DFT (LDA) gives Ba2Ir2Al7Tl (space group P2/m) (remark: doubtful: it includes the strain energy of another functional's geometry) an E_form of -0.42 eV/atom.